Calculated properties

Q: What does HSE12s give for the (1 0 0) surface plane of Au₅Cu intermetallic (Cmmm) (9.8 Å thin film)?
A: The work function φ is 4.80 eV.

Task: estimate the PET-OMat-S (machine-learned potential) result for Mn2FePtPd8 (Cm).
Answer: volume per atom 14.9 A^3/atom

Q: What does WC give for Na2Nb2Se3S (P3m1) (remark: doubtful: it includes the strain energy of another functional's geometry)?
A: The formation enthalpy is -1.12 eV atom⁻¹.

Q: What does PBEsol give for the (0 0 1) surface plane of AuAg₃ intermetallic (Cmcm) (9.4 Å thin film)?
A: The specific surface energy is 0.98 J/m^2.